DFT results

We ran PBE0-D3(BJ) on the gas-phase reaction BMe2(SiCl3) → BMe2 + SiCl3 and found that its B-Si distance to the leaving ligand in the reactant is 2.021 Å, its total Wiberg-Mayer bond order to the leaving ligand is 0.88, its relaxed force constant of the bond that breaks is 200 N/m, its Bader charge on the leaving ligand in the reactant is 0.35 e and its electronic dissociation energy to unrelaxed fragments is 372 kJ/mol.